[TaO(C2H3O2)2(OH)2(H2O)]⁻(aq), distorted octahedral, singlet, ligand bound by 2 carboxyl O; ligand, in any protonation state: acetate; B3LYP-D4/C-PCM with no outer waters; Ta–O(carboxy) bond length, shortest 2.109 Å; maximum Ta–O(carboxyl) bond distance 2.262 Å; bond distance between tantalum and the oxo oxygen 1.774 Å; length of the shortest Ta–OH bond 1.959 Å; greatest tantalum–oxygen distance to coordinated OH⁻ 1.965 Å; bond length R(Ta–OH₂) 2.205 Å